HSE gives Sr₂Ba₂SeSTe₂ in #6 (periodic 2/2 multilayer) a mean bond length at the Ba site for 6-fold coordination of 3.344 angstrom and a mean bond length at the Sr site for 6-fold coordination of 3.285 angstrom.